Simulation summary

crystal, symmetry, system, theory, remark, result, observed
neodymium orthoborate, "P2₁/m, no. 11", -, DFT-r2SCAN, 4f moments left out, net magnetization 0.0 Bohr magnetons per atom, -
NaCl-type uranium nitride, -, (100) slab, DFT-PBE, -, E_surf 1.8 J m-2, -
H–Si(NH)–Si–CH₃ dimer structure subjected to +0.5% strain, -, -, "VASP (PBE, initial state)", -, N(1s) core-electron binding energy shift -0.18 eV; Si 2p chemical shift for the left atom 0.14 eV; Si(2p) core-electron binding energy shift at the right atom -0.10 eV, -
AlHF2, C2, -, DFT-HSE06, -, theoretical band-gap energy 7.2 eV, -
OPPa, "P4/nmm, no. 129", -, DFT-r2SCAN, -, incompressibility 165 GPa, -
ATS-structured AlPO₄ at a temperature of 310 K and a pressure of 0.7 bar, -, -, PBE-D3(BJ), -, energy relative to quartz 10.2 kJ/mol per T, -
"35% AlAs-alloyed GaAs:Be (N_Be = 10^17.55 cm⁻³, T_growth = 600 °C, anion share = 0.42)", -, -, our DFT code (r²SCAN), -, log10 of the hole concentration in cm⁻³ 17.49; acceptor depth 0.0334 eV; dopant supersaturation -0.728 eV, -
monoclinic arsenic selenide, -, -, r²SCAN+rVV10, -, enthalpy of formation -0.1 eV per atom, "formation enthalpy -102.5 kJ/mol (monoclinic, 298.15 K)"
Ru2Ir4P3, I-4m2, -, DFT-r2SCAN, -, enthalpy of formation -0.4 eV per atom, -
"annealed Si (top layer: 35 nm, As 5×10²⁰/cm³, substrate: In 1×10¹⁷/cm³, anneal: 1235 °C, 0.0085 s)", -, -, VASP (r²SCAN) with the Fermi model, -, distance the dopant is driven in 6.16 nm; sheet resistance (Rsh) 181 Ω/sq; inverse slope of the doping profile at the junction 0.703 nm/decade; surface concentration of electrically active dopant 18.4 10¹⁹ cm⁻³, -
Eu2Ir2GaC, Immm, -, DFT-r2SCAN, -, "maximum on-site magnetic moment 6.64 μ_B; saturation magnetisation μ_0M_s 1.28 T; magnitude of the spin polarisation of the Fermi-level density of states 61 %; lowest energy among non-FM spin configurations, referenced to FM 5 meV per magnetic atom", -
TlBiO2(NO3)2, Pba2, -, r²SCAN+rVV10, -, volume 12 Å3/atom, -
BaCuSb, "P4/nmm, no. 129", -, DFT-r2SCAN, -, volume 29 Å3/atom, -
CuNi₃SnTb, "R3m, no. 160", -, DFT-r2SCAN, 4f moments left out; the magnetic order is undecided, net magnetization 0.0 Bohr magnetons per atom, -
Cd2GeS4, I-42m, -, HSE06+D3, -, enthalpy of formation -0.6 eV per atom, -
RaBaCu4O4, I-4m2, -, DFT-r2SCAN, -, ρ 6.66 g/cm3; E_hull (compound itself excluded from the hull) 2 meV/atom; crystal binding energy relative to isolated atoms 4.50 eV per atom, -
tungsten dioxydiiodide, "Imm2, no. 44", -, DFT-r2SCAN, -, enthalpy of formation -1.4 eV per atom, -
BaSc5Ru4, P4/nmm, -, DFT-r2SCAN, -, net magnetization 0.0 Bohr magnetons per atom, -
ordered K₀.₅Li₀.₅AuO₂, "Pmmm, no. 47", -, HSE06+D3, -, enthalpy of formation -0.7 eV per atom, -
AsCaNa, "F4̄3m, no. 216", -, r²SCAN+rVV10, -, net magnetization 0.0 Bohr magnetons per atom, -
AgPd (B₂) under conditions of palladium richness 0, -, -, "Our DFT code (PBE, five facets)", -, area fraction of {100} facets 9.52 %; area fraction of the dominant facets 59.4 %; work function spread 58 meV; avg. surface stress 0.252 N/m, -
"3-fold VO beside both dopants in (Sn, Sc) co-doped polar HfO₂ with Δμ(O) = −2 eV", -, -, "VASP (PBEsol, Makov-Payne)", -, trap depth of the first electron 2.50 eV; optical ionization energy of the first trapped electron 3.69 eV; effective correlation energy U -0.285 eV, -
O₂STeU₂, "P4mm, no. 99", -, DFT-r2SCAN, -, weighted surface energy γ̄ (Wulff shape) 0.57 J m-2; proportion of the equilibrium particle surface occupied by the dominant facet type 53 %; particle flatness (Wulff model) 2.89; elongation of the Wulff shape 1; degree of sphericity of the equilibrium crystal habit 0.77; energy of formation for a particle 5 nanometres in size -2.494 eV per atom, -
MoO₆Te, "R3̄, no. 148", -, r²SCAN+D4, -, ρ 5.59 g/cm3; E_hull (compound itself excluded from the hull) 54 meV/atom, -